compound; symmetry; method; remark; B_0 [GPa]
rhombohedral Al1 O6 Pb2 Ta1; R-3, No. 148; MACE-MPA-0 (machine-learned potential); -; 166
cubic Cr2 Pt1; Fd-3m, No. 227; DFT-LDA; -; 304
tetragonal Cu2 Mo1 Zr3; P4/mmm, No. 123; PET-OMat-S (machine-learned potential); -; 118
trigonal S2 Se1 Te1 Zr2; P3m1, No. 156; rVV10; -; 34
orthorhombic Lu1 N2 O1 Ta1; Pmc2_1, No. 26; DFT (PBEsol); -; 171
monoclinic O8 Pb2 Si1 Sn1; C2/m, No. 12; DFT (PBEsol); -; 167
rhombohedral Ge1 Ni2 Si1 Ti2; R3m, No. 160; SevenNet-l3i5 (machine-learned potential); -; 176
orthorhombic ordered Sn0.125Si0.875; Pmm2, No. 25; DFT (PBEsol); -; 84
tetragonal Ba2 Ca1 O6 Ru1; I4/m, No. 87; SevenNet-l3i5 (machine-learned potential); not the ground state; 110
SrP2O6; P-31m; DFT (PBEsol); -; 152
orthorhombic Co1 Ti1 W2; Imm2, No. 44; DFT (PBEsol); -; 229
tetragonal Al1 Cu1 In1 Li1 S4; I-4, No. 82; revPBE0; -; 54
LaTaNbRu3; I4/mmm; HSE06 hybrid DFT; -; 178
monoclinic Cd4 Ge1 O8 Sn1; C2/m, No. 12; MACE-MPA-0 (machine-learned potential); -; 121
orthorhombic Al1 Ga1 In2 Sc8; Imm2, No. 44; PET-MAD-S 1.6 (machine-learned potential); -; 67
tetragonal Ca1 Ge1 P1 Ru2; I4mm, No. 107; DFT (PBEsol); -; 129